Computed values

Formula, Space group, Case, Method, Minimum O-Ru distance [Å], Minimum O-Ti distance [Å], O offset from the nearest ideal Ru position [Å]
RuTi, #221, "oxygen interstitial, most stable position, O coordination: 2 Ru + 4 Ti", r2SCAN meta-GGA, 1.94, 2.12, 1.53